[r2SCAN+rVV10] CrTeCl in P3m1: net magnetic moment μ = 1.00 Bohr magnetons per atom
[PBEsol] CoPd2Hg in I4/mmm: net magnetic moment μ = 0.56 Bohr magnetons per atom
[r²SCAN] Eu2SrF6 in Immm (remark: the magnetic order is undecided): net magnetic moment μ = 1.56 Bohr magnetons per atom
[r²SCAN] Bi5PbIn4 in I-4: net magnetic moment μ = 0.00 Bohr magnetons per atom
[r²SCAN] Cr5Fe3S12 in P1: net magnetic moment μ = 0.50 Bohr magnetons per atom
[r²SCAN] CaCuAsF in P4/nmm: net magnetic moment μ = 0.00 Bohr magnetons per atom
[r2SCAN+rVV10] Nd3(OH)9·4H2O in P21/m (remark: 4f moments left out): net magnetic moment μ = 0.00 Bohr magnetons per atom
[HSE06] Ru2NiSr3O9 in P-3c1: net magnetic moment μ = 0.00 Bohr magnetons per atom
[r2SCAN+rVV10] Ta4C2PCl in R-3m: net magnetic moment μ = 0.00 Bohr magnetons per atom
[r²SCAN] Pd5SrH6 in P3m1: net magnetic moment μ = 0.00 Bohr magnetons per atom
[r2SCAN+U] Co3MnF12 in P-1: net magnetic moment μ = 0.00 Bohr magnetons per atom
[r²SCAN] Nb9Ti4 in I4/m (remark: the magnetic order is undecided): net magnetic moment μ = 0.20 Bohr magnetons per atom
[r²SCAN] Hg3S2F2 in I213: net magnetic moment μ = 0.00 Bohr magnetons per atom
[r2SCAN+rVV10] In2BiTe2 in P-3m1: net magnetic moment μ = 0.00 Bohr magnetons per atom
[r2SCAN+D4] HgSe in Pnma: net magnetic moment μ = 0.00 Bohr magnetons per atom
[r²SCAN] BiMn2Sb in P63/mmc: net magnetic moment μ = 2.02 Bohr magnetons per atom